{"formula": "Si₃GeC₂", "sg": "Cmc2₁, orthorhombic", "case": "+1% uniaxial strain along [100]", "xc": "HSE06", "mean electron effective mass [m_e]": 0.29}
{"formula": "NaRbPo", "sg": "P4/nmm, tetragonal", "xc": "mBEEF", "median energy of the optical transitions [eV]": 4.845}
{"formula": "GaInSc₆N₈", "sg": "C2, monoclinic", "xc": "PBEsol", "formation energy [eV/atom]": -1.53}
{"formula": "Ni₅Pt₂Fe₂Mn", "sg": "P4mm, tetragonal", "case": "-3.6% uniaxial strain along [001]", "xc": "revTPSS", "density of states within about 0.2 eV of the Fermi level [states/eV per atom]": 1.164, "spin polarisation near the Fermi level [%]": -52.52, "largest spin moment on one atom [μB]": 3.384}
{"formula": "IrMnZrGe", "sg": "F4̄3m, cubic", "xc": "r²SCAN", "bulk modulus [GPa]": 211}
{"formula": "Nb₂VCr₂N₅", "sg": "P1, triclinic", "case": "P1 order", "xc": "MACE-MPA-0 (machine-learned potential)", "volume [Å³/atom]": 9.6}
{"formula": "PdV₂Ta₆", "sg": "Immm, orthorhombic", "case": "+1.5% uniaxial strain along [010], other dimensions held", "xc": "HSE06", "density of states within about 0.2 eV of the Fermi level [states/eV per atom]": 0.658, "energy relative to the unstrained cell [meV/atom]": 3.658, "uniaxial stress, positive in tension [GPa]": 4.524}
{"formula": "Mg2CoAs2O8", "sg": "P-1", "xc": "PBEsol", "volume [Å³/atom]": 12.1}